## BaYAgSe3 (Cmcm), (110) surface, 12.1 Å film
HSE06 hybrid DFT results
electron affinity: 2.82 eV

## hexagonal C3 Ca3 Se1 (11-20) surface (P-6m2), 4.0 Å film
sX-LDA results
electron affinity: 2.25 eV

## orthorhombic Ag1 Cl3 Co1 (Cmc2_1), atomically thin sheet, 1 layer
rVV10 results
remark: not the ground state
electron affinity: 5.73 eV

## Lu2 O5 Zr1, (001)-oriented film, about 11 Å thick (on the ordered crystal's own axes), with Y for the outermost Lu
HSE12s+SOC results
electron affinity: 0.97 eV